clean p(2×2)-reconstructed Si0.5Ge0.5(100) surface with asymmetric dimers, surface Si atom (bonded to Si and Ge, and to O of the adsorbate; 0.7 Å below the adsorbate-free surface's top heavy atom) beside reacted N2O (split into N2 (with no bond to the surface) and O (on Si)), coverage = 0.82/nm2 by r2SCAN ΔSCF on r2SCAN+rVV10 geometries (remark: one random arrangement of the alloy; other products may be lower) -> initial-state contribution to the substrate-referenced silicon 2p3/2 binding-energy shift 0.98 eV